Compound  System  Functional  Remark  Result
amorphous SiO2 with 4.1 OH per nm²  reaction [C6H4N3]* + Ru(tmm)(CO)3 → [C6H4N3]Ru(tmm)(CO)2* + CO (Ru(tmm)(CO)3 = tricarbonyl(trimethylenemethane)ruthenium) at a full inhibitor layer of benzotriazole (bound by benzotriazole + OH* → C6H4N3* + H2O; 2.1 per nm²), 1.45 nm² cell, gas at 10 Pa  transition-state theory on rev-vdW-DF2//r2SCAN+rVV10  not checked against measurements; from a constrained structure, not a true saddle; one patch of a glass that a learned potential made; the separated products may be too high; the slab has a lower form; the true top may be higher; with estimated vibrations  base-10 logarithm of the per-site net rate in s⁻¹ at 150 °C, assuming no competing reactions -8.0; base-10 logarithm of the per-site net rate in s⁻¹ at 250 °C, assuming no competing reactions -6.8; base-10 logarithm of the per-site net rate in s⁻¹ at 350 °C, assuming no competing reactions -6.0
bare (110) face of tungsten  reaction C5HF6O2* + H2 → Hhfac + H* at a full inhibitor layer of hexafluoroacetylacetone (enol) (bound by Hhfac → C5HO2F6* + ½ H2; 2.0 per nm²), 1.48 nm² supercell, gas pressure 10 Pa  transition-state theory on optB88-vdW//r2SCAN+rVV10  r2SCAN+rVV10 missed its lab check on layers' densities and losses; the adsorbed molecule has a nearly broken bond  base-10 logarithm of the per-site net rate in s⁻¹ at 150 °C, assuming no competing reactions -35.4; base-10 logarithm of the per-site net rate in s⁻¹ at 250 °C, assuming no competing reactions -24.8; base-10 logarithm of the per-site net rate in s⁻¹ at 350 °C, assuming no competing reactions -18.4; base-10 logarithm of the per-site net rate in s⁻¹ at 450 °C, assuming no competing reactions -14.5
a-Si3N4 with 4.3 NH2/nm² and 4.3 NH/nm²  reaction [C5H7O2]* + Mo(MeCp)(CO)2(NO) → [C5H7O2]Mo(MeCp)(CO)(NO)* + CO (Mo(MeCp)(CO)2(NO) = dicarbonyl(methylcyclopentadienyl)(nitrosyl)molybdenum) at a full inhibitor layer of acetylacetone (enol) (bound by Hacac + NH2* → C5H7O2* + NH3; 3.4 per nm²), 1.16 nm² supercell, gas pressure 10 Pa  transition-state theory on optB88-vdW//r2SCAN+rVV10  not checked against measurements; from a constrained structure, not a true saddle; its edge-sharing tetrahedra may be unusually reactive; one patch of a glass that a learned potential made; the slab has a lower form; with estimated vibrations  base-10 logarithm of the per-site net rate in s⁻¹ at 150 °C, assuming no competing reactions -12.0; base-10 logarithm of the per-site net rate in s⁻¹ at 250 °C, assuming no competing reactions -10.0; base-10 logarithm of the per-site net rate in s⁻¹ at 350 °C, assuming no competing reactions -8.7
bare (0001) face of ruthenium  reaction Hf(NMe2)4 → C8H23HfN4* + H* (by C-H scission; Hf(NMe2)4 = tetrakis(dimethylamido)hafnium) at a full inhibitor layer of acetylacetone (enol) (bound by Hacac → C5H7O2* + ½ H2; 2.5 per nm²), 1.57 nm² supercell, gas pressure 10 Pa  transition-state theory on r2SCAN+rVV10  not checked against measurements; assumes that the H is carried off; the inhibitors move aside, over an unknown barrier; with estimated vibrations  base-10 logarithm of the per-site net rate in s⁻¹ at 150 °C, assuming no competing reactions -6.0; base-10 logarithm of the per-site net rate in s⁻¹ at 250 °C, assuming no competing reactions -6.1; base-10 logarithm of the per-site net rate in s⁻¹ at 350 °C, assuming no competing reactions -6.2
amorphous Al2O3 with 7.2 OH per 100 Å² of surface  reaction butanal → butanal* (bound by its C and its O), 1.11 nm² supercell, gas pressure 10 Pa  transition-state theory on ωB97M-V//r2SCAN+rVV10  r2SCAN+rVV10 missed its lab check on sticking probabilities; includes a surface proton's move; one patch of a glass that a learned potential made; the product can fall back, so it assumes a further step that takes 1 s; the product is barely a minimum; the slab has a lower form; with estimated vibrations  base-10 logarithm of the per-site net rate in s⁻¹ at 150 °C, assuming no competing reactions -9.2; base-10 logarithm of the per-site net rate in s⁻¹ at 250 °C, assuming no competing reactions -10.2; base-10 logarithm of the per-site net rate in s⁻¹ at 350 °C, assuming no competing reactions -11.0; base-10 logarithm of the per-site net rate in s⁻¹ at 450 °C, assuming no competing reactions -11.5
amorphous HfO2 with 6.7 OH per 100 Å² of surface  reaction O-H* + HfCp(NMe2)3 → O-Hf(C5H5)(NMe2)2* + HNMe2 (HfCp(NMe2)3 = (cyclopentadienyl)tris(dimethylamido)hafnium) at a full inhibitor layer of ethanethiol (bound by EtSH + OH* → C2H5S* + H2O; 3.3 per nm²), 1.19 nm² supercell, gas pressure 10 Pa  transition-state theory on optB88-vdW//r2SCAN+rVV10  not checked against measurements; a surface atom is drawn up, over an unknown barrier; an unconfirmed saddle; one patch of a glass that a learned potential made; with estimated vibrations  base-10 logarithm of the per-site net rate in s⁻¹ at 150 °C, assuming no competing reactions -1.9; base-10 logarithm of the per-site net rate in s⁻¹ at 250 °C, assuming no competing reactions -2.4; base-10 logarithm of the per-site net rate in s⁻¹ at 350 °C, assuming no competing reactions -2.7
TiN (100), bare  reaction Mo(MeCp)(CO)2(NO) → O* + C8H7MoNO2* (Mo(MeCp)(CO)2(NO) = dicarbonyl(methylcyclopentadienyl)(nitrosyl)molybdenum) at a full inhibitor layer of acetic acid (bound by AcOH → C2H3O2* + ½ H2; 5.6 per nm²), less one molecule per cell,, 1.78 nm² supercell, gas pressure 10 Pa  transition-state theory on optB88-vdW//r2SCAN+rVV10  not checked against measurements; its electronic state is in doubt; with estimated vibrations  base-10 logarithm of the per-site net rate in s⁻¹ at 150 °C, assuming no competing reactions 4.2; base-10 logarithm of the per-site net rate in s⁻¹ at 250 °C, assuming no competing reactions 4.1; base-10 logarithm of the per-site net rate in s⁻¹ at 350 °C, assuming no competing reactions 3.5